First-principles data

Formula  Symmetry  Case  Theory  Remark  Result  experimental value
alpha-SnO  P4/nmm  Cl on O's site  DD-RSH-CAM + a hydrogenic model with r2SCAN's band mass  an unsure finite-size correction; the host's gap may be too wide; this method missed its lab check  (0/1+) CTL above the VBM 0.55 eV  -
alpha-Al2O3  R-3c  In on Al's site, net spin 1 μB at charge -1 and 0 μB at charge -2  DD-r2SCAN  one charge is never the lowest (negative U)  (2−/1−) CTL above the VBM 8.67 eV; (2−/1−) CTL below the CBM 1.48 eV  -
ordered Hf0.5Zr0.5O2  P21  Li interstitial defect, atomically ordered alloy  DD-RSH-CAM  the carriers may be the host's own; a lower state may be missing; this method missed its lab check  (0/1+) CTL above the VBM 5.76 eV; (0/1+) CTL below the CBM 0.96 eV  -
cristobalite-like GeSe2  I-42d  Pd on Ge's site  DD-RSH-CAM  less sure for a partly filled d or f shell; a charge may not be stable  (2+/3+) CTL above the VBM 0.12 eV; (2+/3+) CTL below the CBM 2.74 eV; (3−/2−) CTL above the VBM 2.77 eV; (3−/2−) CTL below the CBM 0.08 eV  -
alpha-germanium  -  In–vacancy pair, energetically preferred configuration in each charge state  DD-r2SCAN  the spin is unsure  (1−/0) CTL above the VBM 0.14 eV; pressure coefficient of the (0/-1) transition level relative to the valence band maximum 1 meV/GPa; d(EC − ET)/dp, 0/-1 level 47 meV/GPa  -
K_ad on free-standing ML GaSe  -  -  dielectric-dependent range-separated hybrid r2SCAN  such values missed their lab check  (1−/1+) CTL above the VBM 2.94 eV; (1−/1+) CTL below the CBM 0.80 eV; vacuum-aligned ε(+1/-1) -3.85 eV  -
3C-silicon carbide  -  Rh replacing Si, net magnetization 1 μB (q = 0), 2 μB (q = -1)  DD-r2SCAN  -  (1−/0) CTL above the VBM 2.32 eV; (1−/0) CTL below the CBM 0.28 eV  -
α-quartz SiO2  P3221  As on Si's site next to Zr on Si's site, net spin 0 μB at charge +1 and 1 μB at charge 0  HISS  one charge is never the lowest (negative U); this method missed its lab check  (0/1+) CTL above the VBM 5.19 eV; (0/1+) CTL below the CBM 3.78 eV  -
normal spinel magnesium aluminum oxide  -  Ru replacing Al  DD-RSH-CAM  less sure for a partly filled d or f shell; the host's gap may be too wide  (2−/1−) CTL above the VBM 8.85 eV; (2−/1−) CTL below the CBM 0.38 eV  -
rutile titania  -  Hg replacing Ti, net magnetization 1 μB (q = +1), 0 μB (q = 0)  HISS  one charge is never the lowest (negative U); depends on the cell's size; this method missed its lab check  (0/1+) CTL above the VBM 1.29 eV; (0/1+) CTL below the CBM 2.86 eV  -
fluorite calcium fluoride  -  Ga replacing Ca  DD-RSH-CAM  the host's gap may be too wide; this method missed its lab check  (3−/1−) CTL above the VBM 12.14 eV; (3−/1−) CTL below the CBM 1.20 eV; (4−/3−) CTL above the VBM 12.16 eV; (4−/3−) CTL below the CBM 1.19 eV  -
an extra Ti atom in amorphous HfO2  -  mean over cells' lowest sites  DD-PBE0 on r2SCAN geometries  not checked against measurements; a learned potential made the glass; an electronic state is unsure  (2+/3+) CTL above the VBM 4.14 eV  -
zinc-blende boron phosphide  -  Pt replacing B  DD-RSH-CAM  spin-orbit coupling matters here, and is left out; less sure for a partly filled d or f shell  (0/1+) CTL above the VBM 0.83 eV; (0/1+) CTL below the CBM 1.12 eV; (1−/0) CTL above the VBM 1.59 eV; (1−/0) CTL below the CBM 0.36 eV  -
an adatom of Fe on free-standing monolayer 2H-MoSe2  -  -  r2SCAN+rVV10  such values missed their lab check  (0/1+) CTL above the VBM 0.74 eV; (0/1+) CTL below the CBM 0.83 eV; vacuum-aligned ε(+1/0) -4.84 eV  -
zinc-blende gallium(III) arsenide  F-43m  Cu replacing Ga, net magnetization 2 μB (q = 0), 1 μB (q = -1)  DD-r2SCAN  -  (1−/0) CTL above the VBM 0.27 eV; (1−/0) CTL below the CBM 1.08 eV  GaAs (F-43m): defect level above the valence band 0.15 eV (for Cu, first acceptor level), defect level above the valence band 0.24 eV (for Cu, acceptor, one of five levels)
monoclinic hafnium dioxide  -  pair made of Zr replacing Hf and Zr replacing Hf, net magnetization 0 μB (q = 0), 1 μB (q = -1)  HISS  this method missed its lab check  (1−/0) CTL above the VBM 6.25 eV; (1−/0) CTL below the CBM 0.33 eV  -